DFT results

With DD-r2SCAN, we obtain for a complex of B substituting for C and H at an interstitial site in 4H-SiC (on the quasi-cubic site of C, net spin 1 μB at charge -1 and 0 μB at charge -2) (remark: one charge is never the lowest (negative U); the pair isn't bound at some charges; one vibration describes it poorly; from an extrapolated curve; such barriers missed their lab check, and real ones can be far lower) a Marcus capture barrier (electron capture at charge -1) of 0.01 eV.

With HISS, we obtain for a complex of B substituting for Ga and a vacancy on the As sublattice in zincblende GaAs [F-43m, no. 216] (net spin 0 μB at charge +1 and 1 μB at charge 0, in a metastable form at charge 0) (remark: other motions may carry the capture; such barriers missed their lab check, and real ones can be far lower) a Marcus capture barrier (electron capture at charge +1) of 0.19 eV.

With DFT-HSE06, we obtain for a complex of a substitutional Al atom and a lattice vacancy in cubic diamond (C) (net spin 0 μB at charge +1 and 1 μB at charge 0) (remark: such barriers missed their lab check, and real ones can be far lower) a Marcus capture barrier (hole capture at charge 0) of 0.50 eV.

With DFT-HSE06, we obtain for a complex of a substitutional As atom and the Si self-interstitial in diamond cubic Si (net spin 1 μB at charge 0 and 0 μB at charge -1) (remark: it has rearranged away from the named sites; other motions may carry the capture; one vibration describes it poorly; such barriers missed their lab check, and real ones can be far lower) a Marcus capture barrier (electron capture at charge 0) of 0.08 eV and a Marcus capture barrier (hole capture at charge -1) of 0.88 eV.

Calculations on Si on Al's site in alpha-Al2O3 [R-3c] (net spin 0 μB at charge -1 and 1 μB at charge -2) with HISS (remark: it has rearranged away from the named sites; from an extrapolated curve; such barriers missed their lab check, and real ones can be far lower) yield a Marcus capture barrier (electron capture at charge -1) of 0.28 eV.

Calculations on Ca on Ga's site next to a vacancy of O in β-Ga2O3 [C2/m] (on the Ga site with 6 O neighbours at a mean 2.00 Å and the O site with 3 Ga neighbours at a mean 1.87 Å, net spin 1 μB at charge 0 and 0 μB at charge -1, in a metastable form at charge 0) with DFT-r2SCAN (remark: one charge is never the lowest (negative U); the host also self-traps holes; such barriers missed their lab check, and real ones can be far lower) yield a Marcus capture barrier (hole capture at charge -1) of 0.00 eV.

Calculations on a complex of Ba substituting for Hf and a vacancy on the O sublattice in monoclinic HfO2 (on the O site with 3 Hf neighbours at a mean 2.08 Å, net spin 0 μB at charge +2 and 1 μB at charge +1) with DD-r2SCAN (remark: one charge is never the lowest (negative U); one vibration describes it poorly; the carrier changes its orbital on the way; the host also self-traps holes; from an extrapolated curve; such barriers missed their lab check, and real ones can be far lower) yield a Marcus capture barrier (hole capture at charge +1) of 0.35 eV.

Calculations on vanadium (V, which isn't a vacancy) on Ti's site in rutile TiO2 [P42/mnm] (net spin 0 μB at charge +1 and 1 μB at charge 0) with HISS (remark: depends on the cell's size; such barriers missed their lab check, and real ones can be far lower) yield a Marcus capture barrier (electron capture at charge +1) of 0.23 eV.

Calculations on Os substituting for In in c-In2O3 (on the In site with 6 O neighbours at a mean 2.18 Å, net spin 3 μB at charge +2 and 2 μB at charge +1) with DD-r2SCAN (remark: such barriers missed their lab check, and real ones can be far lower) yield a Marcus capture barrier (electron capture at charge +2) of 0.01 eV.

Calculations on Ge substituting for Hf in HfZrO4 [Pc, no. 7] (net spin 0 μB at charge 0 and 1 μB at charge -1) with HISS (remark: one charge is never the lowest (negative U); one vibration describes it poorly; the host also self-traps holes; from an extrapolated curve; such barriers missed their lab check, and real ones can be far lower) yield a Marcus capture barrier (hole capture at charge -1) of 0.84 eV.